optB88-vdW//rev-vdW-DF2 run on the reaction COOH* → COH* + O* on Ru(0001) (remark: the same calculation in rev-vdW-DF2 missed its lab check) finished: forward barrier Ea,fwd, referenced to the adsorbed reactant = 1.18 eV
optB88-vdW//rev-vdW-DF2 run on the reaction COH* → CO* + H* on Mo(110) (remark: the same calculation in rev-vdW-DF2 missed its lab check) finished: forward barrier Ea,fwd, referenced to the adsorbed reactant = 0.91 eV